DFT results

CsRbCd2F6 in P4/mmm
functional: r2SCAN shifted to the HSE06 gap
threshold energy for direct absorption of 1 per micrometer: 6.90 eV
theoretical offset of the absorption onset above the band gap: 1.57 eV
threshold energy for direct absorption of 10 per micrometer: 7.41 eV
absorption coefficient at 589 nm from direct transitions: 0.00 per μm
theoretical maximum power conversion efficiency of a 0.5 μm thick solar cell from direct absorption: 0.0 %

NaMo2(PO4)3 in C2
functional: r2SCAN+U
largest local spin moment inside an integration sphere: 1.12 μ_B
energy of the most stable non-altermagnetic spin configuration with respect to the most stable altermagnetic one: -2.8 meV per magnetic atom

Lu11Y5O24 in P1
functional: DFT (r2SCAN)
elastic constant C45: 9.4 GPa
elastic constant C46: 0.0 GPa
elastic constant C56: -0.2 GPa

LuNiGe in Pnma
functional: DFT (r2SCAN)
G: 70.1 GPa
modulus of elasticity: 177 GPa
Poisson's ratio ν: 0.26
density: 10.2 g/cm³
incompressibility K: 124 GPa
A^U: 0.18